{"compound": "SrHgTl₂", "space_group": "#63", "method": "r²SCAN", "calculated band gap E_g [eV]": 0.00}
{"compound": "Nb₅W", "space_group": "#65", "method": "r²SCAN", "average volume per atom [Å3/atom]": 17.6}
{"compound": "MgHf₂RuRh₂", "space_group": "#123", "method": "PBEsol", "average volume per atom [Å3/atom]": 16.1}
{"compound": "Mg2AuGa3", "space_group": "Cmcm", "method": "r²SCAN", "magnetization M [μ_B/atom]": 0.00}